r2SCAN run on Ba₂Te₂Se₃S (Fmm2) finished: average distance between S and its 2 nearest neighbours = 2.674 angstrom